DFT results

Task: estimate the PBEsol result for K on the Hf site (15-fold site) in Hf₅Si₃ in P6₃/mcm (site fraction 1/20).
Answer: substitution energy E_sub 4.37 eV